Calculated properties

| Crystal | Symmetry | Case | Method | Average DOS within approximately ±0.4 eV of the Fermi level [states/eV per atom] |
|---|---|---|---|---|
| VW | R3̄m, #166 | SL with (m, n) = (4, 4) | DFT (r2SCAN) | 0.875 |